At the DFT (PBEsol) level, HgZnSe2 [P3m1] (uniaxially strained by +1% along [0001]) shows a V/N of 25.7 Å³/atom.

At the DFT (r2SCAN) level, MgCd2SnO4 [P3m1] (at the lattice parameters of MgCd2ZnO4) shows an average nearest-neighbor distance of 2.042 angstrom and an average distance from the Sn site to its 4 nearest neighbors of 2.212 angstrom.

At the WC level, ZrO2 [P42/nmc] shows a calculated band gap of 3.97 eV. Experiment gives ZrO2 (P42/nmc) a band gap of 5.8 eV (tetragonal).

At the SevenNet-0 (machine-learned potential) level, Cu7Zn [P2/m] (biaxial ε∥ = +0.8%, (001) plane) shows a ΔE vs. the undeformed cell of 0.924 meV/atom and a mean in-plane stress σ∥ (positive = tensile) of 1.493 GPa.